Mg3Hg3S4Se2 (space group P4mm)
functional: BEEF-vdW
formation energy: -0.60 eV/atom